| crystal | symmetry | case | theory | result | measured |
|---|---|---|---|---|---|
| Si2S3 | R-3m | - | r2SCAN+rVV10 | calculated density 2.904 g/cm3; average nearest-neighbor distance ⟨dNN⟩ 2.354 Å; unit-cell parameter a 3.408 Å; c-axis lattice parameter 25.98 Å; mean distance between the silicon site and the 6 closest atoms 2.402 Å | - |
| cubic MnCu₄In | F-43m | +3% uniaxial strain along [110] | DFT-r2SCAN | calculated density 8.422 g/cm3; average nearest-neighbor distance ⟨dNN⟩ 2.563 Å; min. In–1NN distance 2.833 Å; longest In–X distance (X = first-shell neighbor) 3.029 Å; avg. transverse strain εT -0.884 % | - |
| monoclinic HfSnGe₂O₈ | Cm | - | DFT-HSE06 | calculated density 6.569 g/cm3; average nearest-neighbor distance ⟨dNN⟩ 1.907 Å; unit-cell parameter a 10.57 Å; cell parameter along the b axis 3.844 Å; c-axis lattice parameter 7.609 Å; β angle of the conventional unit cell 111.1 degrees | - |
| cubic HfTi₃CN₃ | Pm-3m | - | DFT-r2SCAN | calculated density 7.620 g/cm3; average nearest-neighbor distance ⟨dNN⟩ 2.172 Å; unit-cell parameter a 4.344 Å; mean distance between the titanium site and the 6 closest atoms 2.172 Å | - |
| triclinic Hg₂SiSe₂S₂ | P1 | - | DFT-r2SCAN | calculated density 6.182 g/cm3; average nearest-neighbor distance ⟨dNN⟩ 2.312 Å; unit-cell parameter a 5.564 Å; cell parameter along the b axis 5.610 Å; c-axis lattice parameter 6.794 Å; mean shortest distance from S to any other atom 2.133 Å | - |
| orthorhombic BaLi₃ | Pmmm | - | DFT-PBEsol | calculated density 2.201 g/cm3; average nearest-neighbor distance ⟨dNN⟩ 3.135 Å; unit-cell parameter a 3.862 Å; cell parameter along the b axis 3.913 Å; c-axis lattice parameter 7.894 Å; first-shell ⟨d⟩ at the Li site 3.418 Å | - |
| CSi3 | P-6m2 | - | DFT-r2SCAN | calculated density 2.699 g/cm3; average nearest-neighbor distance ⟨dNN⟩ 2.028 Å; unit-cell parameter a 3.422 Å; c-axis lattice parameter 11.68 Å; mean distance between the carbon site and the 4 closest atoms 2.019 Å | - |
| monoclinic Ca₂SnPb₃Te₆ | C2 | - | DFT-HSE06 | calculated density 6.514 g/cm3; average nearest-neighbor distance ⟨dNN⟩ 3.200 Å; unit-cell parameter a 7.902 Å; cell parameter along the b axis 13.73 Å; c-axis lattice parameter 7.902 Å; β angle of the conventional unit cell 109.4 degrees | - |
| tetragonal Zr₄NiCu | I422 | - | DFT-r2SCAN | calculated density 7.235 g/cm3; average nearest-neighbor distance ⟨dNN⟩ 2.720 Å; unit-cell parameter a 6.571 Å; c-axis lattice parameter 5.180 Å; mean distance between the nickel site and the 10 closest atoms 2.746 Å | - |
| cubic FeSc₃N | Pm-3m | - | DFT-r2SCAN | calculated density 4.033 g/cm3; average nearest-neighbor distance ⟨dNN⟩ 2.374 Å; unit-cell parameter a 4.385 Å; mean distance between the iron site and the 12 closest atoms 3.100 Å | - |
| Ra4TeSeF4 | Cmmm | - | DFT-HSE06 | calculated density 7.035 g/cm3; average nearest-neighbor distance ⟨dNN⟩ 2.920 Å; unit-cell parameter a 6.235 Å; cell parameter along the b axis 14.41 Å; c-axis lattice parameter 6.236 Å; mean nearest-neighbour (NN) distance of tellurium for a coordination number of 20 4.053 Å | - |
| rhombohedral ordered MoGe₀.₅Sn₀.₅ | R-3m | - | DFT-PBEsol | calculated density 7.405 g/cm3; average nearest-neighbor distance ⟨dNN⟩ 2.498 Å; unit-cell parameter a 4.241 Å; c-axis lattice parameter 33.10 Å; mean distance between the molybdenum site and the 4 closest atoms 2.577 Å | - |
| tetragonal TiAu₄ | I4/mmm | - | DFT-PBEsol | calculated density 15.52 g/cm3; average nearest-neighbor distance ⟨dNN⟩ 2.728 Å; unit-cell parameter a 6.861 Å; c-axis lattice parameter 3.800 Å; mean distance between the titanium site and the 8 closest atoms 2.728 Å | - |
| CdIn4As4S | R3m | - | DFT-r2SCAN | calculated density 5.367 g/cm3; average nearest-neighbor distance ⟨dNN⟩ 2.601 Å; unit-cell parameter a 4.296 Å; c-axis lattice parameter 52.46 Å; mean distance between the arsenic site and the 4 closest atoms 2.634 Å | - |
| Sr5Mg3Ge4 | P-43m | - | DFT-r2SCAN | calculated density 3.566 g/cm3; average nearest-neighbor distance ⟨dNN⟩ 3.094 Å; unit-cell parameter a 7.200 Å; mean nearest-neighbour (NN) distance of magnesium for a coordination number of 4 3.094 Å; mean nearest-neighbour (NN) distance of strontium for a coordination number of 4 3.133 Å | - |
| monoclinic NbSn₂PtTe₈ | P2/m | - | r2SCAN+D3(BJ) | calculated density 7.166 g/cm3; average nearest-neighbor distance ⟨dNN⟩ 2.776 Å; unit-cell parameter a 6.115 Å; cell parameter along the b axis 8.079 Å; c-axis lattice parameter 7.253 Å; β angle of the conventional unit cell 90.40 degrees | - |
| tetragonal Ba₂Li₂CoO₂Se₂ | I4/mmm | - | DFT-PBEsol | calculated density 5.473 g/cm3; average nearest-neighbor distance ⟨dNN⟩ 2.386 Å; unit-cell parameter a 3.960 Å; c-axis lattice parameter 20.79 Å; mean distance between the lithium site and the 8 closest atoms 2.659 Å | - |
| Li3Zn | P63/mmc | - | DFT-r2SCAN | calculated density 2.154 g/cm3; average nearest-neighbor distance ⟨dNN⟩ 2.778 Å; unit-cell parameter a 5.718 Å; c-axis lattice parameter 4.694 Å; mean distance between the lithium site and the 12 closest atoms 2.870 Å | - |
| Pt4Pd6LiCu | I4/mmm | - | DFT-r2SCAN | calculated density 14.29 g/cm3; average nearest-neighbor distance ⟨dNN⟩ 2.679 Å; unit-cell parameter a 3.908 Å; c-axis lattice parameter 22.67 Å; mean nearest-neighbour (NN) distance of copper for a coordination number of 12 2.651 Å; mean nearest-neighbour (NN) distance of lithium for a coordination number of 12 2.651 Å | - |
| cubic ScCuPtSn | F-43m | - | DFT-r2SCAN | calculated density 10.33 g/cm3; average nearest-neighbor distance ⟨dNN⟩ 2.804 Å; unit-cell parameter a 6.476 Å; mean distance between the copper site and the 12 closest atoms 2.949 Å | - |
| orthorhombic Mg₄TeS₂Se | Pmm2 | - | DFT-r2SCAN | calculated density 2.934 g/cm3; average nearest-neighbor distance ⟨dNN⟩ 2.528 Å; unit-cell parameter a 4.205 Å; cell parameter along the b axis 8.426 Å; c-axis lattice parameter 5.877 Å; mean nearest-neighbour (NN) distance of sulfur for a coordination number of 4 2.489 Å | - |
| rhombohedral NaAl₂BiO₆ | R3 | - | DFT-r2SCAN | calculated density 6.089 g/cm3; average nearest-neighbor distance ⟨dNN⟩ 1.935 Å; unit-cell parameter a 5.171 Å; c-axis lattice parameter 13.49 Å; first-shell ⟨d⟩ at the Al site 1.935 Å | - |
| orthorhombic Ga₃Sb₂N | Cmc2₁ | - | DFT-r2SCAN | calculated density 6.058 g/cm3; average nearest-neighbor distance ⟨dNN⟩ 2.205 Å; unit-cell parameter a 11.88 Å; cell parameter along the b axis 6.745 Å; c-axis lattice parameter 6.389 Å; mean nearest-neighbour (NN) distance of nitrogen for a coordination number of 4 2.006 Å | - |
| trigonal ZnTe | P-3m1 | - | r2SCAN+D3(BJ) | calculated density 5.694 g/cm3; average nearest-neighbor distance ⟨dNN⟩ 2.643 Å; unit-cell parameter a 4.266 Å; mean distance between the zinc site and the 7 closest atoms 2.842 Å | ZnTe (F-43m): density 5.64 g/cm³ (300 K) |